Calculated properties

HSE06 gives a neutral Li interstitial in CsVS2O8 (P-3) (36-atom cell) a calculated ε(lowest unoccupied) − ε(highest occupied) of 0.130 eV, a total spin moment ms of the cell of 7 μ_B and a largest atomic spin magnetic moment of 1.928 μ_B.
HSE06 gives the point defect V_Al⁰ in SrAl2As2 (P63/mmc) (40-atom cell) a calculated ε(lowest unoccupied) − ε(highest occupied) of 0.000 eV.
DD-RSH-CAM gives the point defect Li_Si⁰ in Li2In2SiS6 (Cc) (44-atom cell) a calculated ε(lowest unoccupied) − ε(highest occupied) of 2.002 eV, a total spin moment ms of the cell of 1 μ_B and a largest atomic spin magnetic moment of 0.271 μ_B.
r²SCAN+SOC gives the point defect Ir_Si in beta-Si3N4 (1 in 18) a calculated ε(lowest unoccupied) − ε(highest occupied) of 0.677 eV.